PBEsol gives cubic Fe₃W in Fm3̄m an energy of formation of 0.0 eV/atom. PBEsol gives rhombohedral Al₃InSb₃N in R3m an energy of formation of -0.1 eV/atom. PBE predicts that hexagonal PtTe in P6₃/mmc (remark: doubtful: it includes the strain energy of another functional's geometry) has an energy of formation of -0.2 eV/atom. MACE-MPA-0 (machine-learned potential) predicts that cubic KNaTaNbO₆ in F4̄3m has an energy of formation of -2.7 eV/atom. SevenNet-0 (machine-learned potential) predicts that Ni3Ga4 in C2/m has an energy of formation of -0.3 eV/atom. LDA gives rhombohedral YInCl₂ in R3m (remark: doubtful: it includes the strain energy of another functional's geometry) an energy of formation of -1.3 eV/atom. rev-vdW-DF2 gives a sheet of monoclinic WSSe in Cm (1 layer) an energy of formation of -0.7 eV/atom. PBE+D3(BJ) gives monoclinic Mg₄Cd₂SSe₂Te₃ in Cm an energy of formation of -0.8 eV/atom. PET-OMat-S (machine-learned potential) gives rhombohedral MgNSe₃ in R3̄ (remark: doubtful: it includes the strain energy of another functional's geometry) an energy of formation of 0.0 eV/atom. PET-MAD-S 1.6 (machine-learned potential) predicts that rhombohedral GaInS₃ in R3̄ has an energy of formation of -0.7 eV/atom. PBE+D3(BJ) predicts that trigonal Hf₃ZrS₄Se₄ in P3m1 has an energy of formation of -1.5 eV/atom. MACE-MPA-0 (machine-learned potential) gives rhombohedral Cd₄S₂SeTe in R3m an energy of formation of -0.6 eV/atom. r²SCAN+SOC gives rhombohedral Hf₃Zr₂N₅ in R3̄m (remark: doubtful: it includes the strain energy of another functional's geometry) an energy of formation of -1.9 eV/atom. PET-OMat-S (machine-learned potential) gives rhombohedral Ca₂N in R3̄m an energy of formation of -0.8 eV/atom. LDA gives 1T-TiSe2 in P-3m1 (remark: doubtful: it includes the strain energy of another functional's geometry) an energy of formation of -1.2 eV/atom. LDA predicts that a sheet of monoclinic HfVS₄ in P2/m (1 layer) (remark: doubtful: it includes the strain energy of another functional's geometry) has an energy of formation of -1.2 eV/atom.